| Formula | Space group | Case | Functional | Remark | Formation energy [eV] |
|---|---|---|---|---|---|
| wurtzite BP | - | v_{P}^× center, 36-atom cell, P-rich growth conditions | DFT (PBE) | - | 5.63 |
| MgZn3O4 | P3m1 | neutral Li interstitial, 32-atom cell, from the pure elements | WC | doubtful: it includes the strain energy of another functional's geometry | -0.17 |
| Ga4P3N | No. 38 | Ga_{P}^× center (site 1 of 2), 32-atom cell, μi = μi(pure element) | DFT (PBE) | doubtful: it includes the strain energy of another functional's geometry | 2.89 |
| trigonal Te | - | Te_{i}^× center, 27-atom cell, μi = μi(pure element) | PBE+D4 | doubtful | 2.27 |
| rutile-type SiO2 | - | v_{Si}^× center, 24-atom cell, Si-rich growth conditions | DFT (PBEsol) | - | 14.14 |
| orthorhombic perovskite BaTiO3 | - | H_{i}^× center, 30-atom cell, μi = μi(pure element) | RPBE | doubtful: it includes the strain energy of another functional's geometry | 1.35 |
| Si9Ge3N16 | No. 1 | Ge_{Si}^× center (site 9 of 9), 28-atom cell, μi = μi(pure element) | PET-OMat-S+D3(BJ) (machine-learned potential) | - | 2.59 |
| hexagonal Na3Bi | No. 194 | v_{Bi}^× center, 24-atom cell, Bi-rich growth conditions | DFT-LDA | doubtful: it includes the strain energy of another functional's geometry | 1.60 |
| SnGe4STe4 | No. 8 | v_{Te}^× center (site 1 of 4), 30-atom cell, μi = μi(pure element) | PET-OMat-S (machine-learned potential) | - | 1.93 |
| SnSiC2 | No. 186 | v_{Sn}^× center, 32-atom cell, μi = μi(pure element) | PET-OMat-S+D3(BJ) (machine-learned potential) | - | 5.45 |
| tetragonal PbTiO3 | - | v_{O}^× center (next to 2 Ti), 40-atom supercell at +2% equibiaxial strain parallel to (001), pure elements as reservoirs | DFT (PBEsol) | - | 4.76 |
| Fe2Pt3Ni3 | P-4m2 | neutral Ni vacancy (next to 4 Fe, 4 Ni and 4 Pt), 32-atom cell, from the pure elements | DFT (PBE) | - | 1.57 |